First-principles data

- HfThSi2O8 (#119): HSE06 hybrid DFT (remark: doubtful: it includes the strain energy of another functional's geometry) mixing energy relative to ThSiO4 and HfSiO4 in the I41/amd structure 70.58 meV per atom